Computed values

* OH-terminated amorphous InGaZnO4 (6.9 OH nm⁻²), inhibitor layer of aniline (bound by aniline + OH* → C6H6N* + H2O), supercell area 1.16 nm², surface density 0.9 molecules per nm²: r2SCAN+rVV10 (remark: one patch of a glass that a learned potential made; sensitive to the site; the slab has a lower form) average length of the N–Ga bonds anchoring the molecules to the surface 1.85 Å, average Bader charge on each molecule's largest adsorbed fragment -0.58 e, μ_cell(inhibited) − μ_cell(uninhibited), positive for the positive end outward 0.05 e Å